Calculated properties

gaseous ZnEt2(NH3), name: amminediethylzinc by ωB97M-V without VV10//ωB97X-D3(BJ) -> μ 3.44 D
amorphous ternary oxide containing gallium and zinc in a mole ratio of 1 to 1, Ga atom (bonded to 4 O; 2.46 Å from the defect) at interstitial H (charge -1; as H on metal; nearest metals Zn at 1.7 Å, Zn at 1.8 Å, Ga at 2.5 Å, Zn at 3.1 Å and Ga at 3.3 Å) by HSE06 on r²SCAN geometries (remark: such values missed their lab check; a learned potential made the glass; usually not the lowest form at this charge) -> ⁷¹Ga C_Q 11.8 MHz
amorphous form of In2O3, In atom (neighbours O at 2.07, 2.10, 2.13 and 2.22 Å; H at 1.94 Å; nearest metal In at 3.30 Å; 1.94 Å from the defect) at an O vacancy holding two H (charge +2; as one H on metal and a hydroxyl; the missing O was bonded to 4 In; nearest metals In at 2.0 Å, In at 2.1 Å, In at 2.7 Å, In at 2.8 Å and In at 3.8 Å) by r²SCAN ΔSCF (remark: not checked against measurements; a learned potential made the glass; without the cell's charged background, about 0.2 eV higher per unit of positive charge) -> core-electron binding energy shift ΔCEBE of In 3d from the In mean in the defect-free film 0.45 eV
Mo2N (I41/amd, no. 141), vacancy-mediated migration of gold, substituting for Mo, as a complex with a vacant Mo site by optB86b-vdW on r²SCAN geometries (remark: the same calculation in r2SCAN missed its lab check; the host's order may not be its lowest; the perfect host can distort, which makes this less sure; may not be converged with the cell's size) -> Ea for diffusion at constant cv 2.34 eV